First-principles data

compound; case; method; remark; (+1/-1) transition level below the conduction band minimum (most stable site for each charge state, hydride only for charge -1) [eV]; depth of the thermodynamic transition level ε(+1/-1) below the CBM, using the most stable site for each charge [eV]
interstitial H in non-crystalline In-Ga oxide of metal ratio In:Ga = 1:1; independent structural model 7 with 180 atoms; HISS; "a learned potential made the glass; not checked against measurements"; -0.78; -0.42